Calculated properties

With PBE0-D3(BJ), we obtain for the gas-phase reaction FeI2 → FeI + I a reactant Fe-I distance to the leaving group of 2.472 angstrom, a total WMBO to the leaving ligand of 0.71, a relaxed force constant of the dissociating bond of 168 N/m, a QTAIM charge of the leaving ligand in the reactant of -0.52 e and a D_e (frozen fragment geometries) of 366 kJ mol⁻¹.